DFT results

Crystal & Symmetry & Method & Remark & Calculated band-gap energy [eV] \\
\hline
Ba$_5$Sb$_2$OS & P4/mmm & HSE06 hybrid DFT & - & 1.1 \\
RuAsTe & P2$_1$/c & HSE06 hybrid DFT & - & 1.6 \\
barium silver neptunium selenide Ba$_2$AgNpSe$_5$ & Cmc2$_1$ & r2SCAN+rVV10 & - & 0.2 \\
gold rhodium selenide AuRh$_5$Se$_8$ & F$\bar{4}$3m & HSE06 hybrid DFT & - & 0.0 \\
intermetallic Li$_3$YBi$_2$ & P$\bar{3}$m1 & HSE06 hybrid DFT & - & 0.1 \\
Rb2SnS3 & C2/m & HSE06 hybrid DFT & - & 3.4 \\
palladium aluminum telluride Pd$_8$AlTe$_2$ & C2/m & r2SCAN meta-GGA & - & 0.0 \\
C$_{11}$H$_8$N$_2$S & P2$_1$ & HSE06 hybrid DFT & - & 3.7 \\
thallium dysprosium zirconium selenide Tl$_2$Dy$_2$ZrSe$_6$ & C2/m & HSE06 hybrid DFT & 4f levels left out & 1.5 \\
Cs8SI3Cl3 & R-3m & r2SCAN+rVV10 & - & 2.2 \\
lithium thallium calcium chloride LiTlCa$_2$Cl$_6$ & R3 & HSE06 hybrid DFT & - & 5.2 \\
SrZnPoO & P63mc & HSE06 hybrid DFT & - & 1.6 \\